Calculated properties

PBE run on Cu4Al3 (space group R-3m), (11-20) surface, 5.4 Å film finished: WF = 3.98 eV
PBE+D3(BJ) run on PtSeTe (space group P3m1), 2D slab, 3 layers (remark: doubtful) finished: WF = 4.14 eV
PBEsol run on HfN3Ti2 (space group I4/mmm), (110) surface, 6.5 Å film finished: WF = 2.60 eV
vdW-DF2 run on Cu2Sb-type manganese aluminum germanide, (100) surface, 3.9 Å film finished: WF = 4.31 eV
revPBE run on η2-AlCu (space group C2/m), (100) surface, 15.9 Å film finished: WF = 3.91 eV
LDA run on IrNiGaBi (space group Pmn21), (100) surface, 5.9 Å film finished: WF = 4.64 eV
PBE run on MnP-type molybdenum monoarsenide, (110) surface, 8.9 Å film finished: WF = 4.52 eV
r2SCAN+rVV10 run on ordered PtGe0.5Si0.5, film, in (001) orientation,, about 7 Å thick (on the ordered crystal's own axes), with Sn for the outermost Ge finished: WF = 4.78 eV